WNi6Zn [P4/mmm], under biaxial strain of +2% in the (001) plane by r2SCAN -> near-Fermi-level density of states (DOS, window half-width ≈ 0.2 eV) 0.290 states/eV per atom, total energy per atom referenced to zero strain 7.814 meV atom⁻¹, average in-plane normal stress (+ tensile, − compressive) 5.284 GPa
NbTiS3Te [P3m1] by AM05+SOC -> near-Fermi-level density of states (DOS, window half-width ≈ 0.2 eV) 0.775 states/eV per atom
LaZnSi3 [I-4m2] by LDA -> near-Fermi-level density of states (DOS, window half-width ≈ 0.2 eV) 0.466 states/eV per atom
TaNb2Au6 [R-3m], at a pressure of 2 GPa by HSE06 -> near-Fermi-level density of states (DOS, window half-width ≈ 0.2 eV) 0.213 states/eV per atom